We ran B3LYP-D4/C-PCM on the first intermediate in the aqueous cleavage of the Si-B bond of SiH2(OH)-BH3⁻ (a cluster model of boron-doped silicon) by F⁻ with NH4⁺ (3 further explicit waters, etchant at 1 mol/L, its parts already together, direct path with no adduct; at this point: with the bond whole) and found that its Si-B distance (bond to the leaving group) is 2.252 Å.